Simulation summary

Calculations on Ba2CuMnAl2F14 in C2/c, no. 15 with r²SCAN+U yield a n(Al 3p) per atom summed over filled states of 0.5, a normalized first moment of the occupied Al 3p projected density of states about the VBM of -5.34 eV, a n(F 2p) per atom summed over filled states of 5.7 and a normalized first moment of the occupied F 2p projected density of states about the VBM of -4.00 eV.
Calculations on NiSb2F8 in C2/c, no. 15 with r²SCAN+U yield a n(F 2p) per atom summed over filled states of 5.6 and a normalized first moment of the occupied F 2p projected density of states about the VBM of -3.22 eV.
With r²SCAN+rVV10, we obtain for C17H15BrN2O2 in P-1, no. 2 a n(C 2p) per atom summed over filled states of 2.7, a normalized first moment of the occupied C 2p projected density of states about the VBM of -5.01 eV, a n(H 1s) per atom summed over filled states of 0.7, a normalized first moment of the occupied H 1s projected density of states about the VBM of -5.59 eV, a n(O 2p) per atom summed over filled states of 4.4 and a normalized first moment of the occupied O 2p projected density of states about the VBM of -4.20 eV.
With r²SCAN+rVV10, we obtain for Ni11Ge2Te4 in P4mm, no. 99 a n(Ni 3d) per atom summed over filled states of 8.9, a normalized first moment of the occupied Ni 3d projected density of states about EF of -2.13 eV, a n(Ge 4s) per atom summed over filled states of 1.5, a normalized first moment of the occupied Ge 4s projected density of states about EF of -10.20 eV, a n(Ge 4p) per atom summed over filled states of 3.2 and a normalized first moment of the occupied Ge 4p projected density of states about EF of -5.00 eV.
Calculations on CaLa2NpN4 (calcium lanthanum neptunium nitride) in Fmm2, no. 42 with r2SCAN yield a n(Np 5f) per atom summed over filled states of 3.8, a normalized first moment of the occupied Np 5f projected density of states about the VBM of -1.03 eV, a n(N 2p) per atom summed over filled states of 4.0 and a normalized first moment of the occupied N 2p projected density of states about the VBM of -2.48 eV.
With r2SCAN, we obtain for Eu3Cu8Sn4 intermetallic in P63mc, no. 186 a n(Sn 5s) per atom summed over filled states of 1.4, a normalized first moment of the occupied Sn 5s projected density of states about EF of -7.78 eV, a n(Sn 5p) per atom summed over filled states of 3.2 and a normalized first moment of the occupied Sn 5p projected density of states about EF of -2.75 eV.
With r2SCAN, we obtain for CePdCuGe2 (cerium palladium copper germanide) in I-4m2, no. 119 a n(Cu 3d) per atom summed over filled states of 9.7, a normalized first moment of the occupied Cu 3d projected density of states about EF of -3.22 eV, a n(Ge 4s) per atom summed over filled states of 1.4, a normalized first moment of the occupied Ge 4s projected density of states about EF of -9.01 eV, a n(Ge 4p) per atom summed over filled states of 3.0 and a normalized first moment of the occupied Ge 4p projected density of states about EF of -3.16 eV.
With r2SCAN, we obtain for LaMgInGe2 (lanthanum magnesium indium germanide) in P3m1, no. 156 a n(La 5d) per atom summed over filled states of 2.0, a normalized first moment of the occupied La 5d projected density of states about the VBM of -2.73 eV, a n(La 4f) per atom summed over filled states of 0.2, a normalized first moment of the occupied La 4f projected density of states about the VBM of -1.52 eV, a n(In 5s) per atom summed over filled states of 1.1 and a normalized first moment of the occupied In 5s projected density of states about the VBM of -6.46 eV.
With r2SCAN, we obtain for Ca3Cd4ZnO8 (calcium cadmium zinc oxide) in C2/m, no. 12 a n(Cd 4d) per atom summed over filled states of 10, a normalized first moment of the occupied Cd 4d projected density of states about the VBM of -6.64 eV, a n(Zn 3d) per atom summed over filled states of 10, a normalized first moment of the occupied Zn 3d projected density of states about the VBM of -4.98 eV, a n(O 2p) per atom summed over filled states of 5.3 and a normalized first moment of the occupied O 2p projected density of states about the VBM of -1.80 eV.
With r2SCAN, we obtain for Ca2LaMg2In2 intermetallic in R-3m, no. 166 a n(La 5d) per atom summed over filled states of 2.4, a normalized first moment of the occupied La 5d projected density of states about EF of -1.57 eV, a n(La 4f) per atom summed over filled states of 0.1, a normalized first moment of the occupied La 4f projected density of states about EF of -0.99 eV, a n(In 5s) per atom summed over filled states of 1.5 and a normalized first moment of the occupied In 5s projected density of states about EF of -5.60 eV.
With r²SCAN+rVV10, we obtain for C12H14Cl2N2Sn in P21/c, no. 14 a n(N 2p) per atom summed over filled states of 3.6, a normalized first moment of the occupied N 2p projected density of states about the VBM of -4.50 eV, a n(H 1s) per atom summed over filled states of 0.7, a normalized first moment of the occupied H 1s projected density of states about the VBM of -5.87 eV, a n(Sn 5s) per atom summed over filled states of 1.1 and a normalized first moment of the occupied Sn 5s projected density of states about the VBM of -6.27 eV.
With r2SCAN, we obtain for Ni6ZnAl5 intermetallic in Cmmm, no. 65 a n(Ni 3d) per atom summed over filled states of 9.0, a normalized first moment of the occupied Ni 3d projected density of states about EF of -2.30 eV, a n(Zn 3d) per atom summed over filled states of 9.9, a normalized first moment of the occupied Zn 3d projected density of states about EF of -7.62 eV, a n(Al 3p) per atom summed over filled states of 2.5 and a normalized first moment of the occupied Al 3p projected density of states about EF of -4.51 eV.